DFT results

Formula & Space group & Case & Functional & Remark & Computed VBM–CBM gap [eV] & measured \\
\hline
Ca2MgIrO6 & P21/c & - & HSE06 hybrid DFT & - & 1.64 & - \\
LiGaP2S6 & R3 & - & DD-r²SCANH with spin-orbit coupling & - & 3.37 & - \\
Na12MgZn12In4Ge16 & I-43m, no. 217 & - & r2SCAN meta-GGA & - & 0.00 & - \\
CsSn2GeSb3 & Pnma, no. 62 & - & HSE06 hybrid DFT & - & 0.62 & - \\
NaMgCl3 & Pnma, no. 62 & - & r2SCAN meta-GGA & - & 5.93 & - \\
CsLiBe2I3BrCl2 & P1 & - & GW (G₀W₀@r²SCAN) & - & 6.68 & - \\
Cu2V2O7 & P21/c & - & r²SCAN+U & - & 1.98 & Cu2V2O7 (phase not stated): band gap 2.2 eV (sonication-assisted sol-gel synthesis) \\
Sn4O7 & P42/m, no. 84 & - & r2SCAN meta-GGA & - & 0.59 & - \\
Ba3Nb5O14N & P4bm, no. 100 & - & r²SCANh & - & 1.70 & - \\
antimony(III) selenide (Sb2Se3) & Pnma, no. 62 & - & HSE06+D3 & - & 1.36 & band gap 1.2 eV (300 K) \\
SmBi9 & P2/m, no. 10 & no spin & r²SCAN+rVV10 & 4f levels left out & 0.00 & - \\
Pm5Ni2 & C2/c, no. 15 & - & r2SCAN meta-GGA & 4f levels left out & 0.00 & - \\
RhSiSe & P213, no. 198 & - & HSE06 hybrid DFT & - & 0.00 & - \\
NaThAgAs2 & P-3m1 & - & DD-r²SCANH with spin-orbit coupling & - & 1.54 & - \\
PbSnS2 & P21/m, no. 11 & - & HSE06 hybrid DFT & - & 1.49 & PbSnS2 (Pnma): optical gap 1.05 eV \\
YbYHf2Si8C3N11 & P1, no. 1 & - & HSE06 hybrid DFT & - & 2.42 & - \\
NaBiSe2 & R-3m & - & G0W0 with spin-orbit coupling & - & 1.26 & - \\
Be6SiO8 & Pmn21, no. 31 & - & HSE06 hybrid DFT & - & 8.49 & - \\
BaY2ReN5 & I4/mcm, no. 140 & - & HSEsol & - & 0.63 & - \\
bismuth trioxide (Bi2O3) & Cmce, no. 64 & - & HSE06 hybrid DFT & - & 2.72 & Bi2O3 (P21/c): band gap 2.8 eV (approximate) \\
AgCu2Sc3Se6 & P31m, no. 157 & - & HSE06 hybrid DFT & - & 1.74 & - \\
YScO4H2 & R-3m, no. 166 & - & an optimally tuned hybrid with spin-orbit coupling & - & 6.86 & - \\
Sc3Zr3TaN8 & P2/m, no. 10 & - & r2SCAN meta-GGA & - & 0.00 & - \\
MgRu2O8 & P1, no. 1 & - & HSE06 hybrid DFT & - & 0.59 & - \\
Li3CoTa2O8 & C2/m, no. 12 & - & HSE06 hybrid DFT & - & 3.69 & - \\
ordered Ga0.2Al0.8P & R3m, no. 160 & - & DD-r²SCANH with spin-orbit coupling & - & 2.80 & - \\
ordered SiTe0.5S1.5 & P2221, no. 17 & - & r²SCAN+rVV10 & - & 1.83 & - \\
pyrite-type zinc disulfide & - & - & HSE06 hybrid DFT & - & 2.51 & band gap 2.7 eV \\
AuAlS2 & I-42d & - & TASK & - & 2.08 & - \\
Li3ScTi4Co2Ni3Ge5 & C2, no. 5 & - & HSE06 hybrid DFT & - & 1.15 & - \\
SrLaTi2O5N & Pc & - & HSE06 hybrid DFT & - & 2.79 & - \\
K2CdSnTe4 & I-42m, no. 121 & - & HSE06 hybrid DFT & - & 1.38 & - \\